DFT (PBEsol) run on TiNb3Co4Cu2 (space group Amm2, no. 38) (remark: doubtful: the cell and its end members may not have kept one structure) finished: excess enthalpy over a mechanical mixture of P4/mbm Ti2Co2Cu and P4/mbm Nb2Co2Cu = 6.423 meV per atom